DFT results

copper gallium oxide [Pna21] by r²SCAN → m*_DOS (electrons) 0.88 m0, 300 K effective density of conduction-band states NC 2.1e+19 cm⁻³, CB1–CB2 separation 3.19 eV, hole effective mass 15 m0, hole DOS mass mdh 19 m0, Nv at room temperature 2.2e+21 cm⁻³
CrVMoO6 [P42nm] by r²SCAN+U → m*_DOS (electrons) 1.6 m0, 300 K effective density of conduction-band states NC 5.1e+19 cm⁻³, energy distance to the next-lowest conduction band with the same spin orientation 0.70 eV, energy of the opposite-spin conduction band minimum above the CBM 1.15 eV, hole effective mass 2.6 m0, hole DOS mass mdh 10 m0